Simulation summary

Crystal & System & Functional & Remark & Bader charge of Cu (ground state) [e] & Bader charge of Cu (with the core hole, counting its charge) [e] \\
\hline
bare Cu(100) & surface Cu atom (bonded to 8 Cu, and to Si of the adsorbate; level with the adsorbate-free surface's top heavy atom) beside reacted SiH2I2 (split into SiH2 (on Cu) and 2 × I (on Cu)), coverage 0.99 per nm² & r2SCAN on r2SCAN+rVV10 geometries & other products may be lower & -0.04 & 0.46 \\